According to DFT (r2SCAN), lautite (AsCuS) in Pnma has an ω$_{max}$(Γ) without LO-TO splitting of 370 cm-1.